| formula | case | functional | remark | core-level O 1s binding-energy shift (relative to its element's mean in the defect-free film) [eV] |
|---|---|---|---|---|
| InGaZnO4 in the amorphous phase | O atom (of a hydroxyl; neighbours Zn at 1.94 Å (which has 4 O), In at 2.15 Å (5 O), In at 2.30 Å (5 O); H at 1.016 Å; 1.02 Å from the defect) at interstitial H (charge +1; as a hydroxyl; nearest metals In at 2.5 Å, Ga at 2.5 Å, Zn at 2.5 Å, In at 2.5 Å and In at 3.0 Å) | r2SCAN ΔSCF | a learned potential made the glass; without the cell's charged background, about 0.2 eV higher per unit of positive charge | 1.45 |